First-principles data

Task: estimate the MS1 result for Ni2 Rh1 Ta1 (I-4m2, tetragonal).
Answer: E_form -0.40 eV/atom

Task: estimate the MS0 result for Ag1 Au1 Ca1 Mg1 (F-43m, cubic).
Answer: E_form -0.51 eV/atom

Q: What does MS2 give for Cl1 Mg1 P1 Sr1 (P3m1, trigonal)?
A: The E_form is -1.59 eV/atom.

Task: estimate the r²SCAN+SOC result for N1 V1 W1 (P3m1, trigonal).
Answer: E_form -0.47 eV/atom